First-principles data

Sr4Au6AlGa (Fmm2)
functional: PBEsol
remark: doubtful: the cell and its end members may not have kept one structure
energy of mixing from Sr2Au3Ga and Sr2Au3Al in the Pmm2 structure: -0.365 meV/atom